Compound & Symmetry & System & Method & Remark & Result \\
\hline
ReOs$_{3}$ & P6$_{3}$/mmc, no. 194 & - & r2SCAN & - & bulk elastic modulus 424 GPa \\
Ba$_{8}$MgHf$_{12}$O$_{32}$ & P1, no. 1 & nonmagnetic calculation & r2SCAN & - & calculated band gap 0.94 eV \\
Ag$_{16}$Zn$_{8}$GeSi$_{7}$Se$_{32}$ & I$\bar{4}$, no. 82 & - & r2SCANh & - & calculated band gap 1.90 eV \\
La$_{2}$Ir$_{7}$ & R$\bar{3}$m, no. 166 & (0001) slab & r2SCAN & - & E$_{vac}$ − E$_{F}$ 2.69 eV \\
perovskite CaMnO$_{3}$ & Pnma, no. 62 & (012) slab & r2SCAN & - & γ$_{surf}$ 1.58 J/m² \\
Sr$_{2}$Rh$_{2}$Sb & C2/c, no. 15 & (20$\bar{1}$) slab & r2SCAN & - & γ$_{surf}$ 0.90 J/m² \\
CuGePS & R3m, no. 160 & - & HSE06 & - & V/N 18.9 A^3/atom \\
Pd3Te4 & C2/m & face: (1 0 0) & r2SCAN & - & E$_{surf}$ of the energetically most favourable (100) termination 0.23 J/m²; work function of the most stable (100) termination 4.75 eV \\
LaPdSn$_{2}$ & Cmcm, no. 63 & (131) slab & r2SCAN & on (131), next to La and Sn & activation barrier E$_{a}$ for H$_{2}$(ads) dissociation calculated with the r2SCAN functional 0.53 eV; H$_{2}$ dissociation barrier starting from the gas-phase molecule at the r2SCAN level 0.391 eV; r2SCAN dissociative adsorption energy of H$_{2}$ (adjacent fragments) 0.00 eV; r²SCAN transition state energy for dissociative chemisorption of H$_{2}$ 0.39 eV \\
In2TeSe & P-3m1 & - & G₀W₀@r2SCAN (with r2SCAN's spin-orbit coupling added) & - & smallest direct bandgap in single-shot GW (G₀W₀) with spin–orbit effects 1.08 eV; calculated direct QP gap minus fundamental QP gap (G_0W_0, SOC included) 0.00 eV \\
Y3Co3Si7 & Amm2 & - & r2SCAN & - & rigidity modulus 64 GPa; Young's modulus 166 GPa \\
Cu$_{2}$CdGeSe$_{2}$S$_{2}$ & C2, no. 5 & - & DD-r2SCANH with spin-orbit coupling & - & DD-r2SCANH minimum direct gap minus fundamental gap 0.00 eV \\
NaAsS2 & P21/c & - & r2SCAN, without spin-orbit coupling, over all directions & - & m$_{e}$* 0.60 m_e \\
SnHgAg₂Te₄ & I4̄, No. 82 & neutral Te monovacancy & r2SCAN+rVV10 & - & change in net magnetic moment per vacancy 0.00 μB \\
Ga$_{14}$AlCrO$_{24}$ & P1, no. 1 & - & r2SCAN & - & rigidity modulus 82 GPa; Young's modulus 215 GPa \\
PrPdSb & P6$_{3}$/mmc, no. 194 & - & PBEsol & - & bulk elastic modulus 92 GPa \\